{"compound": "Os8Y3B6", "space_group": "Fmmm, orthorhombic", "system": "r2SCAN structure, axes a < b < c", "method": "HSE06", "vF (Fermi-surface average) [×10⁵ m/s]": 3.81}
{"compound": "amorphous InGaZnO4 (cooled at 3 K/ps)", "system": "O atom (bonded to 1 In and 2 Ga; 3.63 Å from the defect) at interstitial H (charge -1; as H on metal; nearest metals Zn at 1.6 Å, Zn at 1.8 Å, Ga at 2.8 Å, Ga at 3.0 Å and In at 3.1 Å)", "method": "LAK on r2SCAN geometries", "remark": "such values missed their lab check; a learned potential made the glass; usually not the lowest form at this charge", "¹⁷O NMR quadrupolar coupling parameter C_Q [MHz]": 5.15}
{"compound": "clean NiO(100)", "system": "reaction Ni* + HfCl4(g) → [1 Hf in Ni's place, with 2 Cl adsorbed]* + NiCl2(g) at a top Ni atom (originally bonded to 5 O), 1.38 nm² cell", "method": "RPBE//r2SCAN+rVV10", "remark": "not checked against measurements", "calculated reaction energy of the conversion reaction [eV]": -0.82}
{"compound": "thermal ALD of Ru on Ru(10-15) using Ru(Me-amd)2(CO)2 and H2", "system": "doses: 10 Pa for 2 s then 100 Pa for 10 s, with 5 s purges, Me-amd: N,N'-dimethylacetamidinate", "method": "a mean-field microkinetic model on r2SCAN+rVV10//rev-vdW-DF2 (worse than guessing on published processes)", "remark": "this model missed its lab check; every site acts as a step edge in the model; the precursor already loosens a ligand as it lands; the model has no sink for the precursor's carbon, so any that stays limits growth; no growth of Ru, with solid C favoured; that may be false, as this functional puts deposition too far uphill; not yet steady", "net growth per cycle of ruthenium at a deposition temperature of 100 °C [atoms/nm²]": 0.018}
{"compound": "substitutional F at the O site in a-InGaZnO with In:Ga:Zn = 5:1:3", "system": "at an O site originally bonded to Ga at 1.88 Å, In at 2.16 Å, In at 2.18 Å, In at 2.23 Å, Fermi level at the conduction band minimum, against ½F2 and ½O2", "method": "DD-PBE0", "remark": "a learned potential made the glass; not checked against measurements; one site in one model", "E_f (q = +1) [eV]": -0.99}
{"compound": "MoNBr3 on β-Mo2N(001) with both Mo and N atoms in the terminating layer", "method": "r2SCAN+rVV10//rev-vdW-DF2", "remark": "the same calculation in rev-vdW-DF2 missed its lab check", "formation energy ΔEf with respect to solid molybdenum and gaseous HBr, NH3 and H2 [eV]": -5.88}
{"compound": "the gas-phase ion-pair formation e⁻ + Rh(MeCp)(CO) → Rh(CO)⁺ + MeCp⁻ + e⁻", "method": "B2GP-PLYP-D3(BJ)//ωB97X-D3(BJ)", "remark": "not checked against measurements; a ground state's spin is unsure", "0 K thermochemical threshold energy [eV]": 9.54}
{"compound": "non-crystalline SiO2 with 4.1 surface OH groups per square nanometer", "system": "tricarbonyl(trimethylenemethane)ruthenium adsorbed on a full inhibitor layer of tris(dimethylamino)(methyl)silane (bound by SiMe(NMe2)3 + H* → SiC5H15N2* + C2H7N; 1.4 per nm²), less one molecule per cell,, 1.45 nm² cell, gas at 10 Pa", "method": "transition-state theory on HSE06-D3(BJ)//r2SCAN+rVV10", "remark": "not checked against measurements; one patch of a glass that a learned potential made; the slab has a lower form; with estimated vibrations", "common logarithm of the fraction of sites occupied by the intact molecule at equilibrium at 250 °C, disregarding reactions": -6.3}
{"compound": "gas-phase protolysis Ru(C2H5)Cp(CO)2 + HI → Ru(C2H5)I(CO)2 + CpH", "method": "ωB97M-V//ωB97X-D3(BJ)", "remark": "this method missed its lab check on transition metals' reaction enthalpies", "heat of reaction ΔH at 298 K [kJ mol⁻¹]": 82.8, "Gibbs free energy change for the reaction at 100 °C and 1 bar [kJ mol⁻¹]": 68.2, "Gibbs free energy change for the reaction at 200 °C and 1 bar [kJ mol⁻¹]": 64.4, "Gibbs free energy change for the reaction at 300 °C and 1 bar [kJ mol⁻¹]": 60.7, "Gibbs free energy change for the reaction at 400 °C and 1 bar [kJ mol⁻¹]": 57.1}
{"compound": "magnesia", "system": "B substitutional on Mg complexed with the O vacancy, charge +3, Cs symmetry, local vibrational mode: the 3rd highest of 4, mostly of atoms other than the defect's B", "method": "r2SCAN", "remark": "its lab check passed, but had no case like this", "ν_harm [1/cm]": 866, "harmonic wavenumber ν̃ after ¹¹B → ¹⁰B isotope substitution of the defect boron atom [1/cm]": 868}
{"compound": "ferroelectric orthorhombic zirconium oxide", "system": "As substitutional on Zr", "method": "r2SCAN", "dNN(As–O) at q = +1 [Å]": 1.80, "Δr(As) from the lattice site, q = +1 [Å]": 0.29, "dNN(As–O) at q = -1 [Å]": 1.84, "Δr(As) from the lattice site, q = -1 [Å]": 0.37}
{"compound": "zincblende boron monophosphide", "system": "Sb substitutional on B, charge +2", "method": "HSE06", "remark": "from a small supercell, whose images affect the defect strongly", "radial distance R of the 4 nearest P atoms from Sb [Å]": 2.32, "Sb–P bond-stretching force constant (4 nearest P neighbours) [eV/Å²]": 16.7}
{"compound": "uncovered (110) face of molybdenum", "system": "C atom (bonded to 2 H, C and S) of intact adsorbed EtSH, coverage 0.89 per nm²", "method": "PBEsol ΔSCF on r2SCAN+rVV10 geometries", "remark": "its lab check passed, but had no case like this; at best metastable, as a reacted form is lower", "C 1s core-level binding energy relative to EF (calibrated against one experimental peak) [eV]": 285.14}
{"compound": "O vacancy with two H inside, in amorphous GaZnO (cation ratio Ga:Zn = 5:1)", "system": "mean over sites", "method": "DD-PBE0 + transition-state theory with r2SCAN prefactors", "remark": "a learned potential made the glass; not checked against measurements", "log10(Γ/s⁻¹) of the minimum-barrier 2 H(metal) → H(metal) + hydroxyl transition, q = 0, T = 100 °C": -6.3, "log10(Γ/s⁻¹) of the minimum-barrier 2 H(metal) → H(metal) + hydroxyl transition, q = 0, T = 250 °C": -0.7, "log10(Γ/s⁻¹) of the minimum-barrier 2 H(metal) → H(metal) + hydroxyl transition, q = 0, T = 400 °C": 2.4}
{"compound": "Ru2Si", "space_group": "Pnma, orthorhombic", "system": "unsupported 0.44-nm-thick nanosheet with (100) faces, made, 10 atomic layers, both faces Ru-terminated and cut 0.18 Å above the next Si layer", "method": "r2SCAN", "remark": "this method missed its lab check on elements' work functions; magnetic here, unlike the bulk, perhaps spuriously", "electron work function [eV]": 4.49}
{"compound": "wurtzite-type GaN with erbium substituted on 16.7% of the cation sites", "system": "stress-free, one quasi-random Ga40Er8N48 cell, uniform polarization reversal through the layered hexagonal structure", "method": "LDA", "remark": "not checked against measurements", "energy barrier for polarization reversal [meV per formula unit]": 345.0, "E_reversed − E_initial (dopants fixed in place) [meV per formula unit]": 2.4, "half the switched polarization along c [μC/cm2]": 123.9}
{"compound": "amorphous Al2O3 on amorphous SiO2", "system": "Si atom (bonded to 4 O at 1.58 to 1.66 Å; 0.3 Å into the amorphous Al2O3 from the interface) in a stack", "method": "r2SCAN ΔSCF on HSE06 geometries", "remark": "atoms' shifts narrowly missed their lab check; one small model of the interface; the frozen core made Si's shifts 12% too large in test molecules; includes this model's interface dipole", "Si 2p chemical shift from the average binding energy in the bulk-like region of the amorphous SiO2 [eV]": 1.14}
{"compound": "gaseous Si(nPr)Cl2", "system": "name: dichloro(propyl)silicon", "method": "binary-encounter-Bethe (BEB) theory on Hartree-Fock orbitals with an ωB97M-V threshold", "remark": "not checked against measurements", "total electron impact ionisation cross-section at 10 eV [Å²]": 0.266, "total electron impact ionisation cross-section at 12 eV [Å²]": 0.528, "total electron impact ionisation cross-section at 15 eV [Å²]": 1.97, "total electron impact ionisation cross-section at 20 eV [Å²]": 5.93, "total electron impact ionisation cross-section at 30 eV [Å²]": 11.5, "total electron impact ionisation cross-section at 50 eV [Å²]": 16.1}
{"compound": "reaction Al(EtCp)Cl2* → Al(EtCp)Cl* + Cl* on Al/Ni-terminated NiAl(110)", "method": "optB88-vdW//rev-vdW-DF2", "remark": "this method puts whole depositions too far uphill", "ΔrE for separately adsorbed species [eV]": 0.27}
{"compound": "hydroxylated α-Al2O3(0001), with 15.3 bridging OH per nm²", "system": "reaction O-H* + Hf(OtBu)4 → O-Hf(OtBu)3* + tBuOH (first ligand exchange), 1.37 nm² cell", "method": "r2SCAN+rVV10", "ZPE correction to the adsorption energy of the unreacted adsorbed state [eV]": -0.04, "zero-point correction to ΔE_rxn, from the separated reactants to the separated products [eV]": -0.01}
{"compound": "hafnium zirconate", "space_group": "Pc, monoclinic", "system": "Ti_i diffusion, an ordered alloy, path: the lowest for long-range travel along one line, charge +2", "method": "HSE06", "remark": "depends on the cell's size; a change of spin could lower the barrier; a rival form or path lies close; the supercell may bias an open shell's anisotropy; not checked against measurements", "lowest eigenvalue of the saddle-point elastic dipole tensor relative to the orientation-averaged ground state (positive for lattice expansion) [eV]": -11.8, "intermediate principal component of the activation elastic dipole, saddle point minus orientation-averaged ground state (positive if it expands the crystal) [eV]": 1.1, "largest principal value of the saddle-point elastic dipole tensor relative to the orientationally averaged ground-state dipole tensor (positive for lattice expansion) [eV]": 23.4}
{"compound": "a-Si3N4 with 4.3 NH2/nm² and 4.3 NH/nm²", "system": "reaction N-[C2H6ClSi]* + Hf(NMe2)4 → N-Hf(NMe2)3* + [C2H6ClSi]NMe2 (Hf(NMe2)4 = tetrakis(dimethylamido)hafnium) at a full inhibitor layer of dichlorodimethylsilane (bound by SiMe2Cl2 + H* → SiC2H6Cl* + HCl; 2.6 per nm²), less one molecule per cell,, 1.16 nm² cell, gas at 10 Pa", "method": "transition-state theory on optB88-vdW//r2SCAN+rVV10", "remark": "not checked against measurements; a higher saddle may lie on the way; an unconfirmed saddle; its edge-sharing tetrahedra may be unusually reactive; one patch of a glass that a learned potential made; the slab has a lower form; with estimated vibrations", "lg(k/s⁻¹) for the reaction starting from the adsorbed state, 250 °C": -20.0}
{"compound": "the reaction AlH3F* → AlH3* + F* on Al-terminated Al3Ti(110)", "method": "harmonic transition-state theory on rev-vdW-DF2", "remark": "this method missed its lab check on barriers", "log10 of the rate constant of the forward reaction in s⁻¹ at 200 °C": 8.3, "log10 of the rate constant of the forward reaction in s⁻¹ at 300 °C": 9.1, "log10 of the rate constant of the forward reaction in s⁻¹ at 400 °C": 9.7, "log10 of the backward rate constant in site⁻¹ s⁻¹ at 300 °C and unit coverages": 11.4}
{"compound": "AlN(10-10), with one F on each top Al and one H on each top N, after adsorbing 6.5 HF per nm²", "system": "0.93 nm² cell", "method": "r2SCAN+rVV10", "remark": "a rebuilt layer, which a real surface needn't reach", "mean Bader charge before modification of surface N bonded to 1 H of the added atoms [e]": -2.49, "q_N from Bader analysis, averaged over surface N with 1 bonded added H, after modification [e]": -2.07, "⟨d(N–Al)⟩ of the intact back bonds before modification for surface N bonded to 1 of the added H atoms [Å]": 1.881, "average length of the unbroken N–Al back bonds after surface modification, for surface N atoms with 1 added H attached [Å]": 1.899}